Simulation summary

With hybrid DFT (HSE06), we obtain for ZrSnO4 (space group I-4m2) a lattice parameter a of 3.961 Å, a c of 10.71 Å, a mass per unit volume of 5.415 g cm⁻³, a mean nearest-neighbour (NN) spacing of 2.055 Å and a Sn–neighbour distance averaged over the 6 closest atoms of 2.063 Å. Calculations on triclinic H4MnPO5F (space group P-1, no. 2) with LDA+U yield a largest single-site spin moment (m_max) of 4.659 μB. Calculations on a monoclinic La4CSe3(110) slab (space group P2/c, no. 13) (10.7 Å film) with DFT (r2SCAN) yield a mean nearest-neighbour (NN) spacing of 2.751 Å, an extent of the slab's atomic coordinates along the surface normal of 9.715 Å and a minimum nearest-neighbour distance of 2.519 Å. With DFT (r2SCAN), we obtain for tellurium incorporated on the phosphorus sublattice (Te_P) (site 1 of 2) in monoclinic In3PAs2 (space group Pm, no. 6) (1 in 4) (remark: doubtful) a ΔE_sub of 0.57 eV. Calculations on zinc incorporated on the aluminum sublattice (Zn_Al) (site 4 of 5) in tetragonal La2AgAl7 (space group P4mm, no. 99) (1 in 28) with PET-MAD-S 1.6 (machine-learned potential) yield a ΔE_sub of -0.05 eV. Calculations on monoclinic AgHgS (space group C2/m, no. 12) with DFT (r2SCAN) yield an atomic volume of 24.2 Å3/atom. With DFT (r2SCAN), we obtain for cadmium incorporated on the indium sublattice (Cd_In) in orthorhombic InGaBAs3 (space group Imm2, no. 44) (1 in 5) a lattice parameter a of 3.803 Å, a cell parameter along the b axis of 3.818 Å, a c of 17.42 Å, an average of the 4 shortest interatomic distances from the doping site of 2.574 Å and a volumetric strain based on volume per atom of -0.566 %. Calculations on a tetragonal SrInAlTe4(100) slab (space group P4/nbm, no. 125) (12.4 Å film) with TM yield an ionization potential of 5.57 eV. With DFT (r2SCAN), we obtain for NbCoC2 (space group P4/mmm) a mass per unit volume of 7.327 g cm⁻³, a mean nearest-neighbour (NN) spacing of 2.130 Å, a Nb–neighbour distance averaged over the 6 closest atoms of 2.152 Å and a Co–neighbour distance averaged over the 6 closest atoms of 2.152 Å. With SOGGA, we obtain for a monoclinic CoGe2(100) slab (space group C2/m, no. 12) (10.8 Å film) (remark: doubtful: it includes the strain energy of another functional's geometry) a surface formation energy of 1.38 J m-2. Calculations on germanium incorporated on the nitrogen sublattice (Ge_N) (6-fold site) in trigonal ZnHfN2 (space group P3m1, no. 156) (1 in 18) with DD-RSH-CAM yield a total spin magnetic moment of the cell of 1 μB and a largest single-site spin moment (m_max) of 0.321 μB. Calculations on Nb2WSi3C6 (space group P3m1) with DFT (r2SCAN) yield a lattice parameter a of 3.185 Å and a c of 16.39 Å. Calculations on a monoclinic CaP4(010) slab (space group P21/c, no. 14) (10.3 Å film) with BLYP yield an electron affinity χ of 3.37 eV. Calculations on Sc2Ag3Ga2 (space group Cmmm) with DFT (PBEsol) (remark: without LO-TO splitting) yield a highest Γ-point phonon frequency of 279 cm⁻¹. With DFT (r2SCAN), we obtain for magnesium incorporated on the calcium sublattice (Mg_Ca) (8-fold site) in tetragonal Ca2Ir2GaSi (space group P4mm, no. 99) (1 in 8) a ΔE_sub of 0.68 eV. Calculations on a tetragonal PdNiCu4(101) slab (space group P4/mmm, no. 123) (10.2 Å film) with DFT (r2SCAN) yield a mean nearest-neighbour (NN) spacing of 2.457 Å, an extent of the slab's atomic coordinates along the surface normal of 9.187 Å and a minimum nearest-neighbour distance of 2.397 Å. With DFT (r2SCAN), we obtain for neutral interstitial indium (In_i) in tetragonal Mg2HfIn (space group P4/mmm, no. 123) (32-atom cell) a largest atomic shift in the host crystal of 2.294 Å. Calculations on a monoclinic ZnGePAs(010) slab (space group Cc, no. 9) (3.9 Å film) with hybrid DFT (HSE06) yield a mean nearest-neighbour (NN) spacing of 2.282 Å, an extent of the slab's atomic coordinates along the surface normal of 2.659 Å and a minimum nearest-neighbour distance of 2.230 Å. Calculations on a tetragonal NbVB(001) slab (space group I4/mmm, no. 139) (6.5 Å film) with DFT (PBEsol) yield a surface formation energy of 3.19 J m-2. With hybrid DFT (HSE06), we obtain for rhombohedral Y4PdCu2Zn (space group R-3m, no. 166) (remark: doubtful: it includes the strain energy of another functional's geometry) a formation energy per atom of -0.49 eV atom⁻¹. With hybrid DFT (HSE06), we obtain for a rhombohedral Hf6InN(11-20) slab (space group R-3, no. 148) (4.2 Å film) a theoretical Eg of 0.00 eV. Calculations on a cubic MgTiIrAl(110) slab (space group F-43m, no. 216) (17.5 Å film) with PET-OMAD-S (machine-learned potential) yield a surface formation energy of 1.56 J m-2. Calculations on palladium incorporated on the nickel sublattice (Pd_Ni) (11-fold site) in hexagonal Ni2Sn (space group P63/mmc, no. 194) (1 in 24) with hybrid DFT (HSE06) yield a ΔE_sub of -0.30 eV. With r2SCAN+SOC, we obtain for the (001) surface of PdAsS (space group P213) (5.9 Å film) a vacuum work function of 5.17 eV. Calculations on rhodium incorporated on the silicon sublattice (Rh_Si) in cubic Mn3Si (space group Fm-3m, no. 225) (1 in 8) with DFT (r2SCAN) yield a density of electronic states g(E) within roughly 0.4 eV on either side of the Fermi level of 0.593 states/eV per atom, a spin polarisation in the vicinity of the Fermi level of 39.82 %, a total spin magnetic moment of the cell of 55.12 μB and a largest single-site spin moment (m_max) of 3.263 μB. With hybrid DFT (HSE06), we obtain for tetragonal TiTa5Pt2 (space group P-4m2, no. 115) a theoretical Eg of 0.00 eV. Calculations on Zr substituting for Lu in Lu2MoO6 (space group I-42m) (1 in 8) with DFT-LDA yield a total spin magnetic moment of the cell of 0.997 μB and a largest single-site spin moment (m_max) of 0.519 μB. With MACE-MPA-0+D3(BJ) (machine-learned potential), we obtain for neutral antisite magnesium on the gallium sublattice (Mg_Ga) (site 2 of 2) in monoclinic Mg3Ga2GeO8 (space group Cm, no. 8) (28-atom cell, from the pure elements) a ΔEf of -1.05 eV. With HSE12+SOC, we obtain for a tetragonal CaAu2Si2(100) slab (space group I4/mmm, no. 139) (10.8 Å film) a theoretical Eg of 0.00 eV. With r2SCAN+rVV10, we obtain for Bi substituting for In in Ti3InN (space group Pm-3m) (1 in 8) (remark: doubtful: the moment doesn't fit the electron count, so bands are partly filled on this k-mesh) a total spin magnetic moment of the cell of 1.492 μB and a largest single-site spin moment (m_max) of 0.505 μB. With hybrid DFT (HSE06), we obtain for a hR24-WB3(10-10) slab (space group R-3m, no. 166) (6.0 Å film) a vacuum work function of 5.43 eV. Calculations on a monoclinic LaPbO2Cl(001) slab (space group P21/m, no. 11) (15.8 Å film) with DFT (r2SCAN) yield an ionization potential of 5.35 eV.